DFT results

a shorted capacitor of wurtzite ZnO (0001) between O-ended IrO2(101) electrodes, 8 cation planes thick, rutile IrO2 strained to fit the film, abrupt single-domain model, at the interface that the polarization points toward; r2SCAN+rVV10 (remark: not checked against measurements); 2D density of Zn(film)···O(electrode) close contacts: 8.3 per nm²; min. contact length (film Zn to electrode O): 1.96 Å; mean interfacial bond length between film Zn and electrode O: 2.02 Å; 2D density of Zn(film)···Ir(electrode) close contacts: 5.5 per nm²; min. contact length (film Zn to electrode Ir): 2.59 Å; mean interfacial bond length between film Zn and electrode Ir: 2.74 Å